Computed values

r2SCAN+rVV10 run on Sc3TiO [Pm-3m], (100) surface finished: surface energy = 1.49 J/m2
r2SCAN run on ordered Ba0.5Sr0.4375Ca0.0625TiO3(110) surface [I4mm] finished: surface energy = 1.15 J/m2
r2SCAN run on Fe3Pd [Fm-3m], (311) surface finished: surface energy = 2.19 J/m2
r2SCAN+rVV10 run on In2TeSe2(021) surface [Cc] finished: surface energy = 0.53 J/m2
r2SCAN+rVV10 run on TaV2(11-20) surface [P6_3/mmc] finished: surface energy = 3.33 J/m2
r2SCAN+rVV10 run on LiScSb(111) surface [P4/nmm] finished: surface energy = 0.79 J/m2
r2SCAN run on CaBe8Cd7Sn16P32 [P-4], (110) surface finished: surface energy = 0.78 J/m2
r2SCAN run on α-Mg3N2(111) surface finished: surface energy = 1.24 J/m2